First-principles data

AgCuCdSiS4 in Pc was studied in HSE06+D3, where its ΔH<sub>f</sub> equals -0.60 eV per atom.